Simulation summary

amorphous phase of In-Ga-Zn-O with 2:1:2 cation stoichiometry, O atom (bonded to 3 In and 1 Zn; 3.09 Å from the defect) at an O vacancy holding one H (charge +1; as H on metal; the missing O was bonded to 3 In and 1 Ga; nearest metals Ga at 1.9 Å, In at 2.2 Å, In at 2.4 Å, In at 2.5 Å and Ga at 3.4 Å)
functional: r2SCAN
remark: such values missed their lab check; a learned potential made the glass
C_Q(¹⁷O): 3.29 MHz
quadrupolar asymmetry parameter ηQ: 0.15

atomic F adsorbed on Al-terminated θ-CuAl2(001)
functional: detailed balance with unit sticking on optB88-vdW//rev-vdW-DF2
remark: the same calculation in rev-vdW-DF2 missed its lab check on binding energies
base-10 logarithm of the desorption rate constant in s⁻¹ at 200 °C: -45.6
base-10 logarithm of the desorption rate constant in s⁻¹ at 300 °C: -35.2
base-10 logarithm of the desorption rate constant in s⁻¹ at 400 °C: -27.9

reaction RhCp(CO)2* → RhCp(CO)* + CO* on Rh(211)
functional: RPBE//rev-vdW-DF2
remark: this method puts whole depositions too far uphill; a bond is so stretched that an adsorbate may be little more than its pieces
energy change of the surface reaction, each species adsorbed on its own: -0.39 eV

antipolar Pbca ZrO2 (100) slab in vacuum (6 cation layers), hkl for a 10.1 × 5.3 × 5.1 Å cell, 2 O_ads (peroxo) per 27 Å² cell per side
functional: one-shot HSE06 on r2SCAN+rVV10 orbitals and geometries
remark: not checked against measurements; the k-mesh can miss a band edge
electron affinity measured from the bulk EC to the mean of the two surface vacuum levels: 4.62 eV

Si(100)-(2×1), with one Cl on each dimer atom, etch step (*Si)2(*SiCl)SiCl + H2O(g) + H2O(g) → (*Si)2(*SiCl)Si(OH) + HCl(g) + H2O(g) (H2O replacing Cl, with a second H2O as the proton's relay), 1.18 nm² cell
functional: RPBE//r2SCAN+rVV10
remark: r2SCAN+rVV10 missed its lab check on barriers
activation energy from the adsorbed state: 0.22 eV
saddle-point energy relative to the separated-reactant asymptote: 0.87 eV
activation energy of the reverse reaction starting from the adsorbed products: 0.98 eV
overall energy barrier (largest increase from any state to a subsequent one, including desorption): 0.87 eV

amorphous phase of In-Ga-Zn-O with 1:4:1 cation stoichiometry, O atom (bonded to 3 Ga; 2.74 Å from the defect) at an O vacancy holding two H (charge 0; as two H on metals; the missing O was bonded to 1 In and 2 Ga; nearest metals Ga at 2.1 Å, Ga at 2.4 Å, In at 2.5 Å, Ga at 2.9 Å and Ga at 3.3 Å)
functional: HSE06 on r2SCAN geometries
remark: such values missed their lab check; a learned potential made the glass
C_Q(¹⁷O): 5.61 MHz

single Cu adatom at an A-type step on Cu(111)
functional: transition-state theory on RPBE with r2SCAN+rVV10's prefactor
remark: the same calculation in r2SCAN+rVV10 missed its lab check on barriers
hopping rate per path for step descent at 25 °C: 13000 s⁻¹
hopping rate per path for step descent at 100 °C: 580000 s⁻¹
hopping rate per path for step descent at 250 °C: 4.4e+07 s⁻¹
hopping rate per path for step descent at 400 °C: 4.9e+08 s⁻¹

the gas-phase reaction SeH(iBu) → SeH + iBu
functional: PBE0-D3(BJ)
ΔH_diss(298 K) of the bond: 260.5 kJ mol⁻¹
ΔS_rxn at 298 K and 1 bar: 157 J/(mol K)

Ta at the Σ7 (21-30)[0001] symmetric tilt grain boundary in hcp Ru, one solute atom per 0.61 nm²
functional: r2SCAN
remark: not checked against measurements; the host has moments that may be an artifact
E_seg^FS (substitutional site in bulk Ru → most stable site on either fracture surface, negative = bound): -0.59 eV

TiSi (#62), V_Si–N complex, N coordinated by 5 Ti
functional: r2SCAN
partial charge on nitrogen from Bader analysis: -1.62 e
Bader atomic volume of nitrogen: 12.1 Å³

monoclinic HfO2 (#14), (Sn_Hf + Si_Hf) complex, charge 0, atom: Sn with 6 O at 2.00 to 2.12 Å, part of the defect
functional: HSE06 ΔSCF on r2SCAN geometries
remark: such values missed their lab check, which had only other elements
Sn 3d XPS chemical shift vs. Sn on the Hf site (q = 0): 0.05 eV

amorphous ternary oxide containing indium and gallium in a mole ratio of 1 to 2, In atom (neighbours O at 2.09, 2.12, 2.17, 2.22 and 2.31 Å; nearest metal Ga at 3.18 Å; 4.7 Å from the defect) at an O vacancy (charge +1; the missing O was bonded to 3 Ga; nearest metals Ga at 2.0 Å, Ga at 2.1 Å, Ga at 2.4 Å, Ga at 2.8 Å and Ga at 3.3 Å)
functional: r2SCAN
remark: not checked against measurements; a learned potential made the glass; this method's Ga and In couplings were 30 to 70% too small in two measured radicals; the isotropic part lacks core polarization; this form is never the stable one in HSE06
¹¹⁵In hyperfine tensor average (Axx + Ayy + Azz)/3: 137 MHz
smallest-magnitude principal value of the ¹¹⁵In hyperfine tensor: 136 MHz
second-strongest principal hyperfine coupling to the indium-115 nucleus: 136 MHz
largest-magnitude principal value of the ¹¹⁵In hyperfine tensor: 141 MHz